Compound; System; Method; Remark; Equilibrium defect charge at E_F − E_V = 0, referenced to the 4H-SiC valence band [e]; Stable charge state at the CBM of 4H-SiC [e]
O vacancy with added H near the interface of SiO2 on the polar faces of 4H-SiC (model 3); 0.8 Å into the amorphous SiO2 from interface 1, the Si face, (0001), of 4H-SiC against SiO2; TASK; "one site in one model; shallow levels aren't counted; its depth differs with its charge"; 1; -1